Computed values

ScCu2InO4 [P-3m1], neutral Cu-on-In antisite defect (Cu(In)), biaxial ε_∥ = -1% on (0001), 32 atoms/cell
functional: DFT (PBEsol)
net spin magnetisation per cell: 2 μB
maximum atom-resolved spin moment: 0.766 μB

wurtzite AlP, neutral vacancy on the Al sublattice (V(Al)), simulation box of 36 atoms
functional: DFT (PBEsol)
remark: doubtful: the moment doesn't fit the electron count, so bands are partly filled on this k-mesh
net spin magnetisation per cell: 1.5 μB
maximum atom-resolved spin moment: 0.195 μB

Zn3In2Te6 [P3m1], substitutional Hg on the In site (Hg(In)) (4-fold site), 1 of 6 replaced
functional: r2SCAN meta-GGA
remark: doubtful: the moment doesn't fit the electron count, so bands are partly filled on this k-mesh
net spin magnetisation per cell: 0.556 μB
maximum atom-resolved spin moment: 0.053 μB

Zn6WTeN8 [Pm], substitutional C on the N site (C(N)) (site 3 of 6), 6.25% C doping
functional: DFT (PBEsol)
net spin magnetisation per cell: 0.981 μB
maximum atom-resolved spin moment: 0.224 μB

Li2S [Immm], Br substituting for S, under +3.6% of biaxial strain in the (110) plane, 1 in 8
functional: DFT (PBEsol)
remark: doubtful
net spin magnetisation per cell: 0.173 μB
maximum atom-resolved spin moment: 0.013 μB

wurtzite AlN [P63mc], C substituting for N, 4.17% C
functional: DFT-LDA
net spin magnetisation per cell: 1 μB
maximum atom-resolved spin moment: 0.328 μB

Li4PbSe2I2 [P4/mmm], substitutional Sb on the Se site (Sb(Se)), 12.5% Sb doping
functional: DFT (PBEsol)
net spin magnetisation per cell: 1 μB
maximum atom-resolved spin moment: 0.186 μB

rutile-type NiF2, neutral native F interstitial (F(i)), simulation box of 24 atoms
functional: DFT (PBE)
remark: doubtful
net spin magnetisation per cell: 0.124 μB
maximum atom-resolved spin moment: 1.749 μB

4H-ZnS [P63mc], Ga substituting for Zn (site 2 of 2), under +1.6% of biaxial strain in the (0001) plane, 1 in 16
functional: HSEsol
remark: doubtful: a missing or small moment may come from starting with too little spin, or none
net spin magnetisation per cell: 0.000 μB
maximum atom-resolved spin moment: 0.000 μB

α-cristobalite SiO2, neutral vacancy on the Si sublattice (V(Si)), simulation box of 24 atoms
functional: DFT-LDA
net spin magnetisation per cell: 4 μB
maximum atom-resolved spin moment: 0.764 μB

HfZr2TiO8 [P2], substitutional N on the O site (N(O)) (site 2 of 4), 1 of 32 replaced
functional: r2SCAN meta-GGA
net spin magnetisation per cell: 1 μB
maximum atom-resolved spin moment: 0.624 μB

zinc-blende AlAs [F-43m], neutral Al-on-As antisite, 54-atom cell
functional: DFT (PBEsol)
remark: doubtful
net spin magnetisation per cell: 2 μB

Mg2GeSiO6 [R3], substitutional Al on the Si site (Al(Si)), 1 of 4 replaced
functional: DFT (PBE)
net spin magnetisation per cell: 0.999 μB
maximum atom-resolved spin moment: 0.061 μB

Y2ScInN4 [P4mm], C substituting for N (next to 4 In, 1 Sc and 1 Y), 1 in 16
functional: SCAN
remark: doubtful: the moment doesn't fit the electron count, so bands are partly filled on this k-mesh
net spin magnetisation per cell: 0.556 μB
maximum atom-resolved spin moment: 0.152 μB

Li4Nb3Mn3Te2O16 [Cm], neutral vacancy on the O sublattice (V(O)) (site 2 of 12), simulation box of 28 atoms
functional: r2SCAN meta-GGA
remark: not the ground state; doubtful: the moment doesn't fit the electron count, so bands are partly filled on this k-mesh
net spin magnetisation per cell: 14.5 μB
maximum atom-resolved spin moment: 4.106 μB

Mg2STe [P3m1], neutral native Mg interstitial (Mg(i)), simulation box of 32 atoms
functional: DFT (PBEsol)
remark: doubtful
net spin magnetisation per cell: 0.222 μB
maximum atom-resolved spin moment: 0.054 μB

GeSi2N4 [I-42d], B substituting for Si, 1 in 8
functional: PBE+D3(BJ)
net spin magnetisation per cell: 0.993 μB
maximum atom-resolved spin moment: 0.091 μB

ScGe2SbTe5 [P3m1], neutral vacancy on the Te sublattice (V(Te)) (next to 3 Sc), simulation box of 36 atoms
functional: DFT-LDA
net spin magnetisation per cell: 0.000 μB
maximum atom-resolved spin moment: 0.000 μB

MnCoF4 [Cmm2], neutral Mn-on-Co antisite defect (Mn(Co)), simulation box of 24 atoms
functional: PBE+rVV10L
net spin magnetisation per cell: 1.999 μB
maximum atom-resolved spin moment: 4.537 μB

laitakarite (Bi4Se3) [R-3m], neutral Bi vacancy (next to 6 Se), 28-atom cell
functional: PBE+D3
remark: doubtful
net spin magnetisation per cell: 0.000 μB
maximum atom-resolved spin moment: 0.000 μB

WMoO6 [P4mm], Nb substituting for W, 1 in 4
functional: rev-vdW-DF2
remark: doubtful
net spin magnetisation per cell: 0.111 μB
maximum atom-resolved spin moment: 0.008 μB

Li2ClBr [P4/mmm], Mg substituting for Li (next to 2 Br and 4 Cl), 1 in 16
functional: DFT (PBE)
net spin magnetisation per cell: 0.998 μB
maximum atom-resolved spin moment: 0.193 μB

WMoS4 [P-6m2], neutral vacancy on the Mo sublattice (V(Mo)), simulation box of 24 atoms
functional: rev-vdW-DF2
remark: doubtful: the moment doesn't fit the electron count, so bands are partly filled on this k-mesh
net spin magnetisation per cell: 1.819 μB
maximum atom-resolved spin moment: 0.240 μB

Al5P4As [R3m], neutral Al vacancy (site 3 of 5), 70-atom cell
functional: r2SCAN+rVV10
net spin magnetisation per cell: 3 μB
maximum atom-resolved spin moment: 0.293 μB